DFT-PBE gives the (100) surface of GeSc2Te4 in I-4m2 (5.9 Å film) an electron affinity (EA) of 4.20 eV. PET-OMat-S (machine-learned potential) gives D019 Mg3Sn an average volume per atom of 22.7 A^3/atom.